Simulation summary

formula & space group & method & remark & result \\
\hline
Pr3BiO6 & R-3 & r²SCAN & 4f levels left out & theoretical E_g^dir 3.16 eV \\
FeSc2VO6 & P1 & r2SCAN+U & - & largest sphere-integrated spin magnetisation 3.37 μB \\
Na2NpTi2S6 & C2/m & r²SCAN & - & on-site magnetic moment m_Np 3.19 μB; on-site magnetic moment m_Ti 0.64 μB \\
MgAuGa & Pnma & r²SCAN & - & electronic density of states at the Fermi level N(E_F) 0.30 per eV per atom \\
RbCu2H3 & Cmcm & r²SCAN & - & electron effective mass m_e* along the c direction 0.30 m_0; electron effective mass along the a axis 0.52 m_0; conduction-band effective mass along b 0.72 m_0 \\
RbNb2PS10 & Pc & HSE & - & theoretical E_g^dir 2.52 eV; theoretical energy gap including spin-orbit interaction 2.51 eV \\
CsSrVO4 & P21/m & r2SCAN + spin-orbit coupling & - & valence-band spin splitting 0.00 meV; coefficient α of the SOC-induced valence-band spin splitting 0.00 eV Å; spin splitting of the conduction band 0.00 meV; spin-splitting parameter α of the conduction band 0.00 eV Å \\
Ta(NH3)3F5 & P21/c & r2SCAN+rVV10 & - & number of electrons in occupied 5d states per Ta atom 2.1; DOS-weighted average of E − E_VBM over occupied Ta 5d states -3.48 eV; number of electrons in occupied 2p states per N atom 4.3; DOS-weighted average of E − E_VBM over occupied N 2p states -3.75 eV; number of electrons in occupied 1s states per H atom 0.4; DOS-weighted average of E − E_VBM over occupied H 1s states -5.08 eV \\
Ba2Ca2P2O & I4/mmm & r2SCAN+rVV10 & - & average Ba Bader charge 1.32 e; average Ca Bader charge 1.43 e; average P Bader charge -2.00 e; average O Bader charge -1.51 e \\
La2NiAl & R3m & r²SCAN & - & average La Bader charge 0.86 e; average Ni Bader charge -1.67 e; average Al Bader charge -0.05 e \\
RhPdZn6 & Fmmm & r²SCAN & - & average Bader volume of Rh 17.2 Å3; average Bader volume of Pd 16.9 Å3; average Bader volume of Zn 12.8 Å3 \\
Na3Y2(BO3)3 & Amm2 & r²SCAN & - & r2SCAN gap without SOC 4.63 eV \\